Calculated properties

We ran r2SCAN on NbBa<sub>5</sub>N<sub>5</sub> (Pbcm, No. 57) and found that its d<sub>NN</sub>(Nb–N) is 1.95 Å and its d<sub>NN</sub>(Ba–N) is 2.55 Å.
When USc<sub>3</sub>Rb<sub>4</sub>Te<sub>8</sub> (R-3m, No. 166) is calculated with r²SCAN+rVV10, the magnitude of m<sub>s</sub>(U) with SOC is 2.58 Bohr magnetons and the total spin moment (SOC included) is 2.88 μB per formula unit.
When AlCuTlF<sub>6</sub> (C2, No. 5) is calculated with HSE06, the calculated energy gap is 4.00 eV.
We ran r2SCAN on AlGa<sub>3</sub>Cu<sub>4</sub>Y<sub>2</sub> (P-4m2, No. 115) and found that its Ga 4p electron count per atom (filled states) is 2.6, its DOS-weighted average of E − E<sub>F</sub> over occupied Ga 4p states is -2.71 eV, its Al 3p electron count per atom (filled states) is 2.4 and its DOS-weighted average of E − E<sub>F</sub> over occupied Al 3p states is -3.16 eV.